Rh<sub>4</sub>PtZn<sub>2</sub>Sn (P4/mmm); DFT-r2SCAN; electrons per atom (filled shells, Rh 4d): 8.5; band centre from the Fermi level (filled shells, Rh 4d): -2.49 eV; electrons per atom (filled shells, Pt 5d): 8.9; band centre from the Fermi level (filled shells, Pt 5d): -3.43 eV; electrons per atom (filled shells, Zn 3d): 10; band centre from the Fermi level (filled shells, Zn 3d): -7.24 eV
PON3H6 (P21/c); r2SCAN+rVV10; electrons per atom (filled shells, H 1s): 0.5; band centre from the valence band top (filled shells, H 1s): -6.45 eV
La<sub>2</sub>NiGa<sub>12</sub> (P4/nbm); DFT-r2SCAN; electrons per atom (filled shells, La 5d): 2.2; band centre from the Fermi level (filled shells, La 5d): -2.77 eV; electrons per atom (filled shells, La 4f): 0.2; band centre from the Fermi level (filled shells, La 4f): -1.65 eV; electrons per atom (filled shells, Ni 3d): 8.9; band centre from the Fermi level (filled shells, Ni 3d): -2.26 eV
Ti<sub>4</sub>Ir<sub>3</sub> (P-1); DFT-r2SCAN; electrons per atom (filled shells, Ti 3d): 2.9; band centre from the Fermi level (filled shells, Ti 3d): -2.51 eV; electrons per atom (filled shells, Ir 5d): 8.0; band centre from the Fermi level (filled shells, Ir 5d): -3.86 eV